Simulation summary

Within r2SCAN molecular dynamics, the recoil ejection of AlH from the surface of initially clean Al(111) with 4.8 H atoms added per nm² (kick along the outward normal to the group AlH as a whole, which has 3 Al-Al and 2 Al-H bonds to the surface and whose Al lies 1.49 Å below the highest atom, 0.83 nm² cell at 0 K, one trajectory after a recoil of 1.689 eV, the departing fragment being the kicked atoms with any ligands that hung on them, less any that have broken away) is found to have a Δz of the departing fragment at 16.19 fs of 0.51 angstrom, a Δz of the departing fragment at 40.39 fs of 1.03 angstrom, a Δz of the departing fragment at 79.67 fs of 1.51 angstrom and a Δz of the departing fragment at 148.91 fs of 2.00 angstrom.
The recoil ejection of SiF2 from the surface of reconstructed amorphous SiO₂ with free OH, plus 5.5 HF per nm² (outward normal recoil of the entire SiF₂ group, E = 19.89 eV (2 Si-O bonds to the substrate, Si depth 2.10 Å from the topmost atom), 1.45 nm² lateral cell, 0 K, 1 trajectory, ejected fragment = kicked atoms + ligands carried along − any that split off) was studied in r2SCAN molecular dynamics (remark: a learned potential made the glass), where its Δz of the departing fragment at 7.09 fs equals 0.53 angstrom, its Δz of the departing fragment at 14.27 fs equals 1.02 angstrom, its Δz of the departing fragment at 22.92 fs equals 1.54 angstrom, its Δz of the departing fragment at 32.37 fs equals 2.02 angstrom, its Δz of the departing fragment at 44.34 fs equals 2.55 angstrom and its Δz of the departing fragment at 57.84 fs equals 3.05 angstrom.